DFT results

We ran r2SCAN on an O atom (bonded to 2 In and 1 Ga; to 3 In and 1 Ga without the defect; 2.79 Å from the defect) at an O vacancy (charge +2; the missing O was bonded to 4 In; nearest metals In at 2.3 Å, In at 2.3 Å, In at 2.5 Å, In at 2.7 Å and Ga at 3.8 Å) in amorphous In-Ga mixed oxide with a molar In-to-Ga ratio of 2:1 (remark: not checked against measurements; a learned potential made the glass; without the cell's charged background, about 0.2 eV higher per unit of positive charge; with the core hole its sign may differ) and found that its initial-state O 1s binding-energy shift (relative to its element's mean in the defect-free film) is 0.26 eV and its initial-state O 1s binding-energy shift (relative to the same atom without the defect) is 0.09 eV.

We ran r2SCAN on an O atom (bonded to 3 Ga; 3.69 Å from the defect) at interstitial H (charge -1; as H on metal; nearest metals Ga at 1.6 Å, Zn at 2.1 Å, Ga at 2.9 Å, Zn at 3.0 Å and Zn at 3.3 Å) in amorphous Ga-Zn mixed oxide with a molar Ga-to-Zn ratio of 1:1 (remark: not checked against measurements; a learned potential made the glass; usually not the lowest form at this charge; without the cell's charged background, about 0.2 eV higher per unit of positive charge; with the core hole its sign may differ) and found that its initial-state O 1s binding-energy shift (relative to its element's mean in the defect-free film) is -0.03 eV and its initial-state O 1s binding-energy shift (relative to the same atom without the defect) is -0.08 eV.

When an O atom (bonded to 1 In and 2 Ga; 3.63 Å from the defect) at interstitial H (charge -1; as a hydroxyl; nearest metals Zn at 2.6 Å, In at 2.7 Å, Ga at 3.4 Å, Ga at 3.5 Å and Zn at 3.6 Å) in amorphous InGaZnO4 of low density (5.24 g/cm³) is calculated with r2SCAN (remark: not checked against measurements; a learned potential made the glass; metals trap two of the electrons, and in HSE06 such forms are almost never as stable as charge +1; includes a lasting rearrangement of the glass; without the cell's charged background, about 0.2 eV higher per unit of positive charge; with the core hole its sign may differ), the initial-state O 1s binding-energy shift (relative to its element's mean in the defect-free film) is 0.35 eV and the initial-state O 1s binding-energy shift (relative to the same atom without the defect) is -0.05 eV.

We ran r2SCAN on an O atom (bonded to 2 Ga and 1 Zn; 2.77 Å from the defect) at an O vacancy holding two H (charge +2; as one H on metal and a hydroxyl; the missing O was bonded to 2 Ga and 2 Zn; nearest metals Ga at 1.9 Å, Zn at 1.9 Å, Ga at 2.4 Å, Zn at 2.5 Å and Zn at 3.3 Å) in amorphous Ga-Zn oxide (Ga:Zn = 2:1) (remark: not checked against measurements; a learned potential made the glass; without the cell's charged background, about 0.2 eV higher per unit of positive charge; with the core hole its sign may differ) and found that its initial-state O 1s binding-energy shift (relative to its element's mean in the defect-free film) is -0.05 eV and its initial-state O 1s binding-energy shift (relative to the same atom without the defect) is -0.04 eV.

We ran r2SCAN on an O atom (bonded to 4 Zn; 3.22 Å from the defect) at an O vacancy (charge +2; the missing O was bonded to 4 Zn; nearest metals Zn at 2.0 Å, Zn at 2.1 Å, Zn at 2.3 Å, Zn at 2.5 Å and Zn at 3.3 Å) in amorphous In-Zn oxide (In:Zn = 1:5) (remark: not checked against measurements; a learned potential made the glass; includes a lasting rearrangement of the glass; without the cell's charged background, about 0.2 eV higher per unit of positive charge; with the core hole its sign may differ) and found that its initial-state O 1s binding-energy shift (relative to its element's mean in the defect-free film) is 0.62 eV and its initial-state O 1s binding-energy shift (relative to the same atom without the defect) is 0.31 eV.

When an O atom (bonded to 1 In and 3 Zn; 3.55 Å from the defect) at interstitial H (charge -1; as H on metal; nearest metals Zn at 1.7 Å, Zn at 1.9 Å, Zn at 2.0 Å, Zn at 3.1 Å and Zn at 3.4 Å) in amorphous mixed oxide of indium, gallium and zinc in the atomic proportions 1:3:6 is calculated with r2SCAN (remark: not checked against measurements; a learned potential made the glass; usually not the lowest form at this charge; includes a lasting rearrangement of the glass; without the cell's charged background, about 0.2 eV higher per unit of positive charge; with the core hole its sign may differ), the initial-state O 1s binding-energy shift (relative to its element's mean in the defect-free film) is -0.01 eV and the initial-state O 1s binding-energy shift (relative to the same atom without the defect) is 0.00 eV.

When an O atom (bonded to 3 Ga; 3.14 Å from the defect) at an O vacancy holding one H (charge -1; as H on metal; the missing O was bonded to 1 In and 2 Ga; nearest metals Ga at 1.7 Å, In at 1.9 Å, Ga at 2.1 Å, Ga at 3.1 Å and Ga at 3.6 Å) in amorphous In-Ga mixed oxide with a molar In-to-Ga ratio of 1:5 is calculated with r2SCAN (remark: not checked against measurements; a learned potential made the glass; metals trap two of the electrons, and in HSE06 such forms are almost never as stable as charge +1; without the cell's charged background, about 0.2 eV higher per unit of positive charge; with the core hole its sign may differ), the initial-state O 1s binding-energy shift (relative to its element's mean in the defect-free film) is 0.14 eV and the initial-state O 1s binding-energy shift (relative to the same atom without the defect) is 0.08 eV.

When an O atom (bonded to 4 Ga; 2.90 Å from the defect) at an O vacancy (charge 0; the missing O was bonded to 3 Ga; nearest metals Ga at 1.5 Å, Ga at 1.6 Å, Ga at 2.8 Å, Ga at 3.1 Å and Ga at 3.7 Å) in amorphous Ga-Zn mixed oxide with a molar Ga-to-Zn ratio of 5:1 is calculated with r2SCAN (remark: not checked against measurements; a learned potential made the glass; with the core hole its sign may differ), the initial-state O 1s binding-energy shift (relative to its element's mean in the defect-free film) is 0.62 eV and the initial-state O 1s binding-energy shift (relative to the same atom without the defect) is -0.22 eV.

When an O atom (bonded to 2 In and 3 Zn; 3.11 Å from the defect) at an O vacancy with one H 4.2 Å away (charge +1; as H on metal; the missing O was bonded to 3 In and 1 Zn; the metals nearest to the vacant site are In at 2.0 Å, In at 2.3 Å, In at 2.5 Å, Zn at 2.6 Å and Zn at 2.6 Å) in amorphous In-Zn mixed oxide with a molar In-to-Zn ratio of 1:1 is calculated with r2SCAN (remark: not checked against measurements; a learned potential made the glass; without the cell's charged background, about 0.2 eV higher per unit of positive charge; with the core hole its sign may differ), the initial-state O 1s binding-energy shift (relative to its element's mean in the defect-free film) is -0.06 eV and the initial-state O 1s binding-energy shift (relative to the same atom without the defect) is -0.10 eV.

When an O atom (bonded to 1 Ga and 3 Zn; 3.99 Å from the defect) (the higher in shift of 2 such) at an O vacancy (charge +2; the missing O was bonded to 2 Ga and 1 Zn; nearest metals Zn at 2.8 Å, Ga at 2.9 Å, Ga at 3.0 Å, Zn at 3.0 Å and Ga at 3.3 Å) in amorphous Ga-Zn mixed oxide with a molar Ga-to-Zn ratio of 1:2 is calculated with r2SCAN (remark: not checked against measurements; a learned potential made the glass; includes a lasting rearrangement of the glass; without the cell's charged background, about 0.2 eV higher per unit of positive charge; with the core hole its sign may differ), the initial-state O 1s binding-energy shift (relative to its element's mean in the defect-free film) is 0.63 eV and the initial-state O 1s binding-energy shift (relative to the same atom without the defect) is 0.27 eV.

We ran r2SCAN on an O atom (bonded to 1 In, 2 Ga and 1 Zn; 2.51 Å from the defect) at an O vacancy (charge +2; the missing O was bonded to 2 In, 1 Ga and 1 Zn; nearest metals In at 2.3 Å, Zn at 2.3 Å, In at 2.9 Å, Ga at 2.9 Å and Ga at 3.4 Å) in amorphous In-Ga-Zn oxide (In:Ga:Zn = 2:3:1) (remark: not checked against measurements; a learned potential made the glass; without the cell's charged background, about 0.2 eV higher per unit of positive charge; with the core hole its sign may differ) and found that its initial-state O 1s binding-energy shift (relative to its element's mean in the defect-free film) is 0.55 eV and its initial-state O 1s binding-energy shift (relative to the same atom without the defect) is 0.54 eV.

When an O atom (bonded to 3 In and 1 Ga; 2.74 Å from the defect) at interstitial H (charge -1; as a hydroxyl; nearest metals In at 2.4 Å, In at 2.7 Å, In at 2.7 Å, In at 3.0 Å and Ga at 3.2 Å) in amorphous In-Ga-Zn oxide (In:Ga:Zn = 3:1:1) is calculated with r2SCAN (remark: not checked against measurements; a learned potential made the glass; the structure isn't a minimum in HSE06; it may ionize in a larger cell; metals trap two of the electrons, and in HSE06 such forms are almost never as stable as charge +1; without the cell's charged background, about 0.2 eV higher per unit of positive charge; with the core hole its sign may differ), the initial-state O 1s binding-energy shift (relative to its element's mean in the defect-free film) is 0.35 eV and the initial-state O 1s binding-energy shift (relative to the same atom without the defect) is 0.10 eV.

When an O atom (bonded to 1 In, 1 Ga and 2 Zn; to 1 In, 1 Ga and 1 Zn without the defect; 2.16 Å from the defect) at interstitial H (charge -1; as H on metal; nearest metals In at 1.8 Å, Ga at 2.0 Å, Zn at 2.0 Å, Ga at 2.8 Å and Ga at 3.1 Å) in amorphous mixed oxide of indium, gallium and zinc in the atomic proportions 3:2:1 is calculated with r2SCAN (remark: not checked against measurements; a learned potential made the glass; usually not the lowest form at this charge; without the cell's charged background, about 0.2 eV higher per unit of positive charge; with the core hole its sign may differ), the initial-state O 1s binding-energy shift (relative to its element's mean in the defect-free film) is 0.14 eV and the initial-state O 1s binding-energy shift (relative to the same atom without the defect) is 0.32 eV.